DFT results

[PBEsol] AlScO3 [R3c], under 7.5 GPa: lattice constant a = 5.030 Å, lattice constant c = 12.93 Å, density = 4.220 g/cm³, mean distance to the nearest neighbour = 1.896 Å, shortest distance from Sc to its first shell of neighbours = 2.034 Å, longest distance from Sc to its first shell of neighbours = 2.186 Å; vs observed: AlScO3 (perovskite, Pnma) at ambient pressure: density = 4.28 g/cm³